{"compound": "α-Sn", "method": "PBEsol", "average nearest-neighbour interatomic distance [Å]": 2.824, "unit cell dimension a [Å]": 6.523, "avg. NN distance at the Sn site (4 neighbors) [Å]": 2.824, "observed": "a = 6.49 Å (293 K, semiconducting tin)"}
{"compound": "WZrS2Se2", "space_group": "P3m1", "method": "PBE", "electronic DOS in a window of about ±0.2 eV centered on the Fermi energy [states/eV per atom]": 0.324}